Task: estimate the DFT-PBE result for half-Heusler MnPdSb (no spin).
Answer: E − E_FM (FM-initialized reference) 2062 meV per Mn atom

Task: estimate the HSE06@PBE result for BiAsS4 (space group I41/a).
Answer: computed smallest direct gap 1.176 eV